Calculations on the (100) surface of AuSn in Pnma (8.7 Å film) with HSE06 hybrid DFT (remark: doubtful: it includes the strain energy of another functional's geometry) yield an E_surf of 0.67 J m-2.
With r2SCAN meta-GGA, we obtain for the tetragonal Rh₂LaSi₂ (100) surface in I4/mmm, No. 139 (8.2 Å film) an E_surf of 1.59 J m-2.
Calculations on the rhombohedral CoLa₂Ba (112̄0) surface in R3m, No. 160 (6.1 Å film) with HSEsol (remark: doubtful: it includes the strain energy of another functional's geometry) yield an E_surf of 0.67 J m-2.
With HSEsol, we obtain for the tetragonal InAg₄Sc₅ (110) surface in P4/mmm, No. 123 (4.8 Å film) (remark: doubtful: it includes the strain energy of another functional's geometry) an E_surf of 1.29 J m-2.
Calculations on the tetragonal Ni₄PtFeMn₄ (110) surface in P4/m, No. 83 (18.8 Å film) with DFT (PBEsol) (remark: doubtful: the cells may differ in a second way, such as a distortion that only some of them made, so their differences needn't come from the stated change) yield an E_surf of 2.18 J m-2.
With r2SCAN meta-GGA, we obtain for the (110) surface of Ru3Pt5 in P4/mmm (5.8 Å film) an E_surf of 2.47 J m-2.
Calculations on the tetragonal Ir₂Ti₂Mg (101) surface in P4/mbm, No. 127 (10.9 Å film) with MACE-MPA-0 (machine-learned potential) yield an E_surf of 1.96 J m-2.
With HSE06 hybrid DFT, we obtain for the orthorhombic Pd₃K₂Se₄ (110) surface in Fmmm, No. 69 (10.9 Å film) (remark: doubtful: it includes the strain energy of another functional's geometry) an E_surf of 0.82 J m-2.